Computed values

| formula | space group | system | functional | result |
|---|---|---|---|---|
| InPrRh | P-62m, no. 189 | - | r²SCAN, with independent particles | film's extinction coefficient k at 193 nm 1.90; film's refractive index n at 193 nm 1.39; thickness for an optical density of 3 at 193 nm 58 nm |
| Cu2FeO4 | Imma, no. 74 | - | Boltzmann equation in r²SCAN+U | share of the lattice thermal conductivity that is tunnelling between modes at 300 K by the Boltzmann equation in r2SCAN+U 12.99 %; mean width of the phonons, as a share of their frequency, in r2SCAN+U at 300 K 3.0 % |
| SrPtO3 | Cmcm | (010) surface | r2SCAN | surface energy 1.49 J/m2 |
| ordered Sb2Te1.5S1.5 | Pmc21, no. 26 | - | r²SCAN with independent particles and HSE06's gap, at long wavelengths | long-wave birefringence by independent particles 0.765; long-wave refractive index by independent particles 4.66 |